We ran PBE on Cu₂NiSe₃ (space group P-6m2) (at 6 GPa) and found that its relative volume change is -7.017 %.